Compound, Symmetry, System, Method, Remark, Result
HfZr2S3Se3, Cm, +0.8% biaxial strain in the (001) plane, HLE16, -, hole mass (harmonic mean over directions) 0.991 m_e
Zn2SiTe4, I-42m, -, mBEEF, doubtful, hole mass (harmonic mean over directions) 0.466 m_e
Al2GaPAs2, Imm2, +4.5% shear strain between [100] and [001], r2SCAN+D4, -, hole mass (harmonic mean over directions) 0.270 m_e; energy relative to the unstrained cell 8.610 meV/atom; shear stress 2.820 GPa
MgScAlTe4, I-4, -, DFT (r2SCAN), -, hole mass (harmonic mean over directions) 0.995 m_e
CsBaP, F-43m, -, WC, -, hole mass (harmonic mean over directions) 0.975 m_e; median energy of the optical transitions 3.027 eV
InGa3Al3As7, R3m, -0.75% biaxial strain in the (0001) plane, DFT-PBEsol, -, "hole mass (harmonic mean over directions) 0.169 m_e; energy relative to the unstrained cell 1.251 meV/atom; mean in-plane stress, positive in tension -1.150 GPa"
BaSrLa2CoTe2O12, R3, -, hybrid DFT (HSE06), -, hole mass (harmonic mean over directions) 5.136 m_e; largest spin moment on one atom 2.707 μB
MgZrTe2, P6_3/mmc, -, DFT (LDA), doubtful: the gap is so narrow that the bands may be inverted, hole mass (harmonic mean over directions) 0.989 m_e
Cs2PbF2Br4, I4/mmm, -, DFT (r2SCAN), doubtful, hole mass (harmonic mean over directions) 1.105 m_e
C4H10N2S4, P2_1/c, -, rVV10, doubtful, hole mass (harmonic mean over directions) 1.312 m_e
CsNa2Sb, R-3m, -, rMGGAC, -, hole mass (harmonic mean over directions) 0.454 m_e
C10H10Br6IN2P, C2/m, -, r2SCAN+D3(BJ), doubtful, hole mass (harmonic mean over directions) 1.362 m_e